First-principles data

According to DFT (PBEsol), monoclinic CsReN2F2 [C2/c] (uniaxially strained by +1% along [100]) has a computed band gap of 1.06 eV.
At the DFT (PBEsol) level, cubic ScSb [Fm-3m] (in the ScSe lattice) shows a computed band gap of 0.00 eV.
At the HSE06 hybrid DFT level, trigonal YScGaN3 [P3m1] shows a computed band gap of 1.90 eV.
At the PW91 level, hexagonal Hf2InC [P63/mmc] (in the Nb2InC lattice) shows a computed band gap of 0.00 eV. Measurements on unstrained Hf2InC (211 MAX phase, P63/mmc) find a band gap of 0 eV (a metal, no gap).
At the WC level, cubic ordered K2Te0.75Se0.25 [Pm-3m] shows a computed band gap of 2.00 eV.
At the GW (G0W0 from PBE) level, tetragonal ordered KTa0.5Nb0.5O3 [P4mm] (uniaxially strained by +1.5% along [100]) shows a computed band gap of 2.58 eV. As measured, unstrained KTa0.5Nb0.5O3 (alloy) has a band gap of 3.6 eV.
At the HSE06@PBE level, rhombohedral ordered In1.5Ga0.5O3 [R3] shows a computed band gap of 2.90 eV.
According to DFT (PBE), trigonal ordered Hf0.5Zr0.5S1.5Se0.5 [P3m1] (ε_biax = +3.6% in the (0001) plane, all other strains zero) has a computed band gap of 0.86 eV.
According to HSE06@PBE, monoclinic ordered ZnIn0.5Al1.5O4 [Cm] has a computed band gap of 3.91 eV.
According to PBE+D3(BJ), ScNbSe4 [P-6m2] (+2.4% biaxial strain in the (0001) plane, other dimensions held) has a computed band gap of 0.00 eV.
At the vdW-DF-cx level, hexagonal BN (+1.2% (0001) biaxial strain) shows a computed band gap of 2.99 eV. Experimentally, unstrained BN (h-BN, P63/mmc) has a band gap of 5.9 eV (approximate).
At the DFT (PBE) level, tetragonal PbVO3 (ferromagnetic order) shows a computed band gap of 0.00 eV.